DFT results

r²SCAN predicts that an O atom (bonded to 1 In, 1 Ga and 1 Zn; 3.05 Å from the defect) at interstitial H (charge -1; as H on metal; nearest metals Zn at 1.6 Å, Zn at 1.7 Å, Ga at 2.5 Å, Ga at 2.8 Å and In at 3.5 Å) in amorphous InGaZnO₄ (a-InGaZnO₄) (remark: such values missed their lab check; a learned potential made the glass; usually not the lowest form at this charge; includes a lasting rearrangement of the glass) has a ¹⁷O quadrupole coupling constant (C_Q) of 3.78 MHz and a quadrupole asymmetry parameter η of 0.18.